With ωB97X-D3(BJ), we obtain for gaseous TeH(tBu)⁺ (doublet, cation of: (tert-butyl)hydridotellurium) a central atom–ligand distance d(Te–H) of 1.658 angstrom, a central atom–ligand distance d(Te–C) of 2.166 angstrom and a C-Te-H bond angle of 95 deg.